Computed values

TaNi6Cu (P-6m2) by LDA → density of states N(E) averaged over approximately E_F ± 0.2 eV 0.943 states/eV per atom
hexagonal Al₂CaSi₂ (P6₃/mmc, No. 194) by r²SCAN → density of states N(E) averaged over approximately E_F ± 0.2 eV 0.145 states/eV per atom
orthorhombic CoMo₂P (Amm2, No. 38) by HISS → density of states N(E) averaged over approximately E_F ± 0.2 eV 0.129 states/eV per atom
tetragonal Al₅CuTi₂ (P4/mmm, No. 123) by mBEEF → density of states N(E) averaged over approximately E_F ± 0.2 eV 0.897 states/eV per atom
α-ditungsten carbide (P3̄m1, No. 164) by HSE06 → density of states N(E) averaged over approximately E_F ± 0.2 eV 0.393 states/eV per atom, Fermi velocity averaged over the Fermi surface 7.976 10⁵ m/s
Cd3BeN2O (P4/mmm), on the lattice of Ca3BeN2O by SCAN → density of states N(E) averaged over approximately E_F ± 0.2 eV 0.093 states/eV per atom
orthorhombic C₂Ge₂Pb₃Sn (Pmm2, No. 25), +0.8% biaxial strain in the (001) plane by optB88-vdW → density of states N(E) averaged over approximately E_F ± 0.2 eV 0.288 states/eV per atom
VRu2Zn (P4/mmm), -1.5% uniaxial strain along [110], other dimensions held by vdW-DF-cx → density of states N(E) averaged over approximately E_F ± 0.2 eV 0.667 states/eV per atom, Fermi velocity averaged over the Fermi surface 3.592 10⁵ m/s, energy relative to the unstrained structure 4.099 meV/atom, applied uniaxial stress (σ > 0 for tension) -6.484 GPa
hexagonal GaSnZn₂Zr₂ (P6̄m2, No. 187), on the lattice of Zr2Zn2GaAl by LDA → density of states N(E) averaged over approximately E_F ± 0.2 eV 0.290 states/eV per atom
L21 AlNbRu₂, +1.6% uniaxial strain along [001], other dimensions held by LDA → density of states N(E) averaged over approximately E_F ± 0.2 eV 0.086 states/eV per atom, energy relative to the unstrained structure 4.844 meV/atom, applied uniaxial stress (σ > 0 for tension) 6.782 GPa
tetragonal Pt₂RhRu (P4/mmm, No. 123) by r²SCAN → density of states N(E) averaged over approximately E_F ± 0.2 eV 1.520 states/eV per atom, Fermi velocity averaged over the Fermi surface 3.556 10⁵ m/s, Voigt–Reuss–Hill shear modulus 133.8 GPa, aggregate Young's modulus Y (VRH) 348.2 GPa, elastic stiffness coefficient c11 437.0 GPa, elastic stiffness coefficient c12 209.2 GPa
tetragonal Mg₂Sn₂Sr (I4/mmm, No. 139), +2.4% uniaxial strain along [110] by HSE06 → density of states N(E) averaged over approximately E_F ± 0.2 eV 0.231 states/eV per atom, energy relative to the unstrained structure 2.175 meV/atom, applied uniaxial stress (σ > 0 for tension) 1.004 GPa
TaMoW2 (P2/m) by WC → density of states N(E) averaged over approximately E_F ± 0.2 eV 0.384 states/eV per atom, Fermi velocity averaged over the Fermi surface 7.462 10⁵ m/s
W2Si (P-3m1), on the lattice of W2Al by r²SCAN → density of states N(E) averaged over approximately E_F ± 0.2 eV 0.643 states/eV per atom, Fermi velocity averaged over the Fermi surface 6.352 10⁵ m/s, ħω_p (directional average) 7.405 eV, intraband plasma energy for polarisation parallel to the basal plane 6.919 eV, intraband plasma energy for polarisation parallel to the c axis 8.292 eV, direction-averaged ρλ 6.662 10⁻¹⁶ Ω m²
eta-N₂Ti₃ (R3̄m, No. 166) by HSE06 → density of states N(E) averaged over approximately E_F ± 0.2 eV 0.460 states/eV per atom
trigonal C₄Nb₂TaTi (P3m1, No. 156) by PBEsol (remark: doubtful) → density of states N(E) averaged over approximately E_F ± 0.2 eV 0.460 states/eV per atom